| Crystal | Symmetry | Case | Functional | Strain energy [meV/atom] | ⟨σ_∥⟩ (tension positive) [GPa] |
|---|---|---|---|---|---|
| Ga3InO6 | Cm | +0.5% isotropic strain within the (010) plane | GFN1-xTB (tight binding) | 0.308 | 0.774 |